| Compound | Space group | System | Method | Remark | Result |
|---|---|---|---|---|---|
| Li | Im-3m | r2SCAN structure | LAK | - | ⟨vF⟩ 9.94 ×10⁵ m/s |
| Si0.5Ge0.5(100)-(2×1), with one H on each dimer atom | - | etch step (*Ge)(*GeH)(*Si)SiH + H(g) → (*GeH)(*Si)SiH2 + *Ge• (H• breaking the Si-Ge back bond, from the Si side), at a site with one Si that starts bonded to H at 1.49, Si at 2.36, Ge at 2.40 and Ge at 2.45 Å, whose 2.40 Å bond breaks, 1.22 nm² cell | r2SCAN+rVV10 | one random arrangement of the alloy | zero-point energy correction to the reaction energy relative to the separated reactants 0.19 eV |
| (100)-oriented Si slab with a 2×1 reconstruction and every dimer atom singly terminated by Br | - | one impact of a neutral 50 eV Ar atom, incident at 75° from the normal, on a line that passes 1.68 Å from Br 2.1 Å above the top and 0.29 Å from Br 2.1 Å above the top, slab at 0 K, depths below the host's highest atom, negative above it | r2SCAN molecular dynamics | one trajectory, not a mean | instantaneous separation r between the projectile and its nearest neighbour at 124.9 fs 4.13 Å |
| the reaction Ni(acac)2* → Ni(acac)* + acac* on Al/Ni-terminated NiAl(110) precovered with 2.4 CH3 per nm² | - | 1.64 nm² cell, acac: acetylacetonate | optB88-vdW//rev-vdW-DF2 | the same calculation in rev-vdW-DF2 missed its lab check on clean surfaces' barriers; only an estimate, as no saddle converged; the clean surface's value is doubtful; it binds differently on the clean surface | coverage-induced shift of the transition-state energy from its clean-surface value, both relative to the gas phase 0.42 eV |
| amorphous In-Ga-Zn oxide (In:Ga:Zn = 4:1:1) | - | O atom (bonded to 2 Ga and 1 Zn at 1.88 to 1.92 Å), defect-free, quenched sample 3 | r2SCAN | such values missed their lab check; a learned potential made the glass | ¹⁷O NMR quadrupolar coupling parameter C_Q 3.48 MHz; ηQ 0.50 |
| amorphous multicomponent oxide with In, Ga and Zn cations in a mole ratio of 2:1:2 | - | O atom (bonded to 3 In and 1 Zn; 2.94 Å from the defect) at interstitial H (charge -1; as a hydroxyl; nearest metals Zn at 2.3 Å, Zn at 2.4 Å, In at 2.5 Å, In at 2.7 Å and In at 3.3 Å) | LAK on r2SCAN geometries | such values missed their lab check; a learned potential made the glass; metals trap two of the electrons, and in HSE06 such forms are almost never as stable as charge +1; includes a lasting rearrangement of the glass | ¹⁷O NMR quadrupolar coupling parameter C_Q 1.51 MHz |
| gas-phase dissociative electron attachment e⁻ + WCp(CO)2(NO) → WCp(CO)2 + NO⁻ | - | - | r2SCAN-D4//ωB97X-D3(BJ) | not checked against measurements; a ground state's spin is unsure | thermochemical onset at 0 K 4.21 eV |
| reaction of H2O2 with Si(GeH3)2(SiH3)(SiH2OH) in water to give H2O and Si(GeH3)2(SiH3)(OSiH2OH) | - | undissociated molecules at 1 mol/L in pure water, no explicit solvent | LC-ωPBE-D3(BJ)/SMD//B3LYP-D4 | checked against only a few measurements | G(products) − G(reactants) at 25 °C -489.8 kJ/mol |